Simulation summary

Calculations on the (11-20) surface of Sr2YSbO6 (space group R-3) (8.8 Å film) with r2SCAN+D3(BJ)-ATM yield an E<sub>vac</sub> − E<sub>CBM</sub> of 3.0 eV. Calculations on the (110) surface of Ta5Pd (space group P4/mmm) (9.3 Å film) with DFT-r2SCAN yield a surface formation energy of 2.5 J m-2. Calculations on a Ni<sub>Zn</sub> center (site 1 of 2) in ordered Mg<sub>0.5</sub>Zn<sub>0.5</sub>Se (space group Cm) (+0.8% equibiaxial strain in (10-10) ∥ cubic {211}, replacing 1 in every 8) with DD-r2SCANH yield a calculated energy gap between occupied and unoccupied states of 2.624 eV, a total spin moment m<sub>s</sub> of the cell of 2 μ_B and a maximum local spin moment of 1.625 μ_B. With DFT-PBEsol, we obtain for a Te<sub>P</sub> center (site 2 of 6) in Ga<sub>2</sub>B<sub>2</sub>P<sub>3</sub>Sb (space group P1) (1 in every 12 substituted) (remark: doubtful) an energy of substitution of 1.8 eV. With DFT-r2SCAN, we obtain for the (110) CoCu<sub>3</sub>Al<sub>4</sub> surface (space group P4/mmm) (6.2 Å thin film) a work function Φ of 4.7 eV. With BEEF-vdW, we obtain for a V<sub>Au</sub><sup>×</sup> center in Pd<sub>2</sub>AuAgSn<sub>4</sub> (space group P-3m1) (32-atom supercell) a D(E) averaged from about 0.4 eV below to about 0.4 eV above E<sub>F</sub> of 0.438 states/eV per atom. With DFT-PBEsol, we obtain for the (11-20) BaGeAs surface (space group P-6m2) (9.2 Å thin film) a surface formation energy of 0.4 J m-2. Calculations on a neutral Li interstitial in RbGeSbBr6 (space group P312) (27-atom cell) with DFT-PBEsol yield a total spin moment m<sub>s</sub> of the cell of 1 μ_B. With HSE03+SOC, we obtain for the (100) ZrNi<sub>2</sub>Cu surface (space group I4/mmm) (3.8 Å thin film) (remark: doubtful: it includes the strain energy of another functional's geometry) a surface formation energy of 2.0 J m-2. Calculations on Pd<sub>5</sub>Sn<sub>7</sub> (space group I4mm) with DFT-HSE06 yield a D(E) averaged from about 0.4 eV below to about 0.4 eV above E<sub>F</sub> of 0.296 states/eV per atom. Calculations on the (010) Ti<sub>4</sub>MoBi surface (space group C2/m) (5.1 Å thin film) with DFT-PBEsol yield a D(E) averaged from about 0.2 eV below to about 0.2 eV above E<sub>F</sub> of 1.312 states/eV per atom. With DFT-HSE06, we obtain for the (110) SrGeN<sub>2</sub> surface (space group I-42d) (4.0 Å thin film) an E<sub>vac</sub> − E<sub>CBM</sub> of 1.8 eV. With TM, we obtain for a Ga<sub>Hg</sub> center in Na<sub>2</sub>HgSnSe<sub>4</sub> (space group I-4) (1 in every 4 substituted) (remark: doubtful: it includes the strain energy of another functional's geometry) an energy of substitution of -0.5 eV. With DFT-PBEsol, we obtain for a Zn<sub>Te</sub><sup>×</sup> center (site 2 of 5) in Zn<sub>6</sub>SeTe<sub>5</sub> (space group Pm) (24-atom supercell, elemental reference states) a defect formation energy of 3.2 eV. With DFT-HSE06, we obtain for the (010) Sr<sub>3</sub>In<sub>4</sub>Ge<sub>2</sub> surface (space group C2/m) (6.9 Å thin film) (remark: doubtful: it includes the strain energy of another functional's geometry) a surface formation energy of 0.7 J m-2. Calculations on FrRhF<sub>6</sub> (space group R-3) with DFT-r2SCAN yield a length of lattice vector a of 7.923 Å, a unit-cell parameter c of 8.094 Å, a mass per unit volume of 4.981 g/cm3, a mean nearest-neighbour (NN) spacing of 2.033 Å and a separation of the closest pair of atoms of 1.869 Å.